DFT results

Cu3TiSe4 (copper titanium selenide) [P-43m] by the RPA on a reaction (on r²SCAN's orbitals) => average potential for lithium uptake down to 0.05 V in the random phase approximation 1.64 V